Simulation summary

According to r2SCANh, MgZnO2 (P3m1) has an E_form of -2.27 eV per atom. According to r2SCAN+rVV10, InSiPS (P63mc) has an E_form of -0.34 eV per atom. According to r2SCAN+rVV10, Ga2Te5 (Cmc21) has an E_form of -0.28 eV per atom. According to r2SCAN, LiBaF3 (Pm-3m) has an E_form of -3.80 eV per atom. According to r2SCAN, MgTe3 (P42/mmc) has an E_form of -0.40 eV per atom. According to r2SCAN+rVV10, BiPtSbO6 (P312) has an E_form of -1.26 eV per atom. At the r2SCAN level, CoNi (Pmma) shows an E_form of -0.02 eV per atom. At the r2SCAN level, MgZnSb4 (Pc) shows an E_form of -0.15 eV per atom. At the r2SCAN level, thortveitite-type Sc2Ge2O7 (C2/m) shows an E_form of -2.76 eV per atom. According to r2SCAN, CaC6 (R-3m) has an E_form of -0.07 eV per atom. According to r2SCAN, CsBa4SrTa3Nb3O18 (Pmm2) has an E_form of -3.07 eV per atom. At the r2SCAN level, Na9Cr5O10 (P-3m1) shows an E_form of -1.84 eV per atom. At the r2SCAN level, Mg13GeO12 (R-3m) shows an E_form of -2.72 eV per atom. At the r2SCAN level, α-GeSe shows an E_form of -0.20 eV per atom. As measured, it has a formation enthalpy of -0.261 eV/atom (298.15 K, fluorine combustion calorimetry). According to r2SCAN+rVV10, Ti3FeRu2P3 (Amm2) has an E_form of -1.07 eV per atom. According to r2SCAN, BaMg6Si2As2 (R-3m) has an E_form of -0.64 eV per atom. At the r2SCAN level, Li2AlNbO4 (P63/mmc) shows an E_form of -2.78 eV per atom. At the r2SCAN level, Ba4SrSn5O15 (P4/mmm) shows an E_form of -2.46 eV per atom. According to optB86b-vdW, Tl4Te2SeS (Pmc21) has an E_form of -0.20 eV per atom. At the r2SCAN+rVV10 level, In6Te5 (R-3m) shows an E_form of -0.33 eV per atom. According to revTPSS, SrLaRhTiO6 (P21) has an E_form of -2.70 eV per atom. At the r2SCAN level, Cu2CdZnTe4 (Pmn21) shows an E_form of -0.26 eV per atom. At the r2SCAN+rVV10 level, Al2Ge2S7 (Imm2) shows an E_form of -0.76 eV per atom. According to r2SCANh, GaVO4 (C2/m) has an E_form of -2.32 eV per atom.